- Sc4PtNi3 (space group R-3m): PBEsol formation energy -0.69 eV atom⁻¹
- NiAu6Cu5 (space group Immm), (0 0 1) facet, 11.9 Å film: HSE03 DOS near EF (about ±0.2 eV) 0.284 states/eV per atom